Within r2SCAN+rVV10, AgInSe2 (R-3m) is found to have a magnetic moment of 0.00 μB/atom.

Within r²SCAN, KPO3 (potassium metaphosphate) (P21/c) is found to have a magnetic moment of 0.00 μB/atom.

Within r²SCAN, YPtSb (P63mc) is found to have a magnetic moment of 0.00 μB/atom.

(NF4)(BrF4) (I-4) was studied in r2SCAN+D4, where its magnetic moment equals 0.00 μB/atom.

Within HSE06, LaBi3O4Cl4 (Amm2) is found to have a magnetic moment of 0.00 μB/atom.

RbAu5 (P6/mmm) was studied in r²SCAN, where its magnetic moment equals 0.00 μB/atom.

LaPrC4 (P4/mmm) was studied in r²SCAN (remark: 4f moments left out), where its magnetic moment equals 0.00 μB/atom.

Within r²SCAN, ZrCuSiAs (P4/nmm) is found to have a magnetic moment of 0.00 μB/atom.

Within r²SCAN, ScRh2Sn (Fm-3m) is found to have a magnetic moment of 0.19 μB/atom.

Within r2SCAN+rVV10, Cs2PdCl4 (caesium tetrachloropalladate(II)) (P4/mmm) is found to have a magnetic moment of 0.00 μB/atom.

PbCuScS3 (Cmcm) was studied in r²SCAN, where its magnetic moment equals 0.00 μB/atom.

Within r²SCAN, Mg2CdP2 (P-3m1) is found to have a magnetic moment of 0.00 μB/atom.

Within PBEsol, BaLa2BeO5 (I4/mcm) is found to have a magnetic moment of 0.00 μB/atom.

Within r2SCAN+rVV10, AlSeF (P-6m2) is found to have a magnetic moment of 0.00 μB/atom.

Nb3N4 (Amm2) was studied in PBEsol, where its magnetic moment equals 0.00 μB/atom.

Ba2HgZnN2 (I4/mmm) was studied in r²SCAN, where its magnetic moment equals 0.00 μB/atom.

Within r²SCAN, BaReH9 (barium rhenium hydride) (P63/mmc) is found to have a magnetic moment of 0.00 μB/atom.

Within HSE06, Sr3SiO (R-3c) is found to have a magnetic moment of 0.00 μB/atom.

Within r²SCAN, CaB2O4 (C2/c) is found to have a magnetic moment of 0.00 μB/atom.

PtF4 (platinum(IV) fluoride) (Fdd2) was studied in r²SCAN, where its magnetic moment equals 0.00 μB/atom.

CaLaBe2Si2 (P-3m1) was studied in r²SCAN (remark: the magnetic order is undecided), where its magnetic moment equals 0.05 μB/atom.

SrBeO2 (R-3c) was studied in PBE0, where its magnetic moment equals 0.00 μB/atom.

Within HSE06+D3, BiBr3 (bismuth tribromide) (Cmcm) is found to have a magnetic moment of 0.00 μB/atom.

Tl8B2Se6BrCl (R3m) was studied in r²SCAN, where its magnetic moment equals 0.00 μB/atom.

ScRh2Pb (Fm-3m) was studied in PBEsol, where its magnetic moment equals 0.00 μB/atom.

Within r²SCAN, YbNi2Al3 (P6/mmm) is found to have a magnetic moment of 0.00 μB/atom.

Within r²SCAN, Mg2VN3 (Cc) is found to have a magnetic moment of 0.00 μB/atom.

Within r2SCAN+rVV10, RbSnBr3 (rubidium tin tribromide) (R-3) is found to have a magnetic moment of 0.00 μB/atom.

neodymium indium oxide perovskite was studied in r²SCAN (remark: 4f moments left out), where its magnetic moment equals 0.00 μB/atom.

Ca2NF (calcium nitride fluoride) (Fd-3m) was studied in r²SCAN, where its magnetic moment equals 0.00 μB/atom.

YCuAsI (P-3m1) was studied in r²SCAN, where its magnetic moment equals 0.00 μB/atom.

Within r2SCAN+rVV10, BeP2O6 (I-42m) is found to have a magnetic moment of 0.00 μB/atom.